Calculated properties

TiNiGe (Pnma); r²SCAN; bulk modulus 172 GPa
Zr (R-3m); r²SCAN; bulk modulus 93 GPa; vs experimental value: Zr (P63/mmc): bulk modulus 94.9 GPa (298 K)
La6N5S (C2/m); r²SCAN; bulk modulus 118 GPa
BaCaAg2 (P4/mmm); r²SCAN; bulk modulus 31 GPa
triplite-type Co2(PO4)F (C2/c); r²SCAN+U; bulk modulus 132 GPa
Ta3Nb3Pt2 (R32); r²SCAN; bulk modulus 227 GPa
LaIr2GaGe (P4/nmm); r²SCAN; bulk modulus 155 GPa
MgGa6Al5 (C2/m); r²SCAN; bulk modulus 68 GPa